Computed values

Compound  Space group  Theory  Remark  Result
Li₂ZnGeS₄  No. 7  r²SCAN  -  E_form -1.0 eV atom⁻¹
lead gadolinium iodide PbGd₂I₂  No. 164  r2SCAN+rVV10  -  largest local moment 7.10 Bohr magnetons; magnetization 0.00 T; energy of the lowest non-ferromagnetic order relative to the ferromagnetic state -19 meV per magnetic atom
H/OH-functionalized (111) diamond (H:OH = 2:1, ε = +1.2%)  -  Ours   (LDA)  counted from the hydrogen-terminated face  additional surface stress -0.133 N/m
Ca3AlP3  Cmce  r²SCAN  -  E_form -1.3 eV atom⁻¹
Cs₂YbI₂Br₂(112)  No. 139  r2SCAN+rVV10  may be polar  γ_surf 0.4 J m⁻²
1200 °C-grown Si with 10^19.15/cm³ B doping  -  HSE (25% exact exchange in Si, 33% in Ge) defect energies in mass action  -  base-10 logarithm of the hole concentration per cm³ 19.15; log10 of the solid solubility limit in atoms/cm³ 19.68; solute supersaturation Δμ -0.230 eV
SiHCl2I  -  Ours   (rVV10)  -  crystal lattice energy 66.1 kJ/mol; mole volume 80.8 cm³/mol; mass density (ρ) 2.81 g/cc
H/OH/SH-terminated Si(111) (θ = 1/3 each, ε = +2%)  -  VASP (HSE06)  -  IE 5.14 eV; electron affinity energy 4.11 eV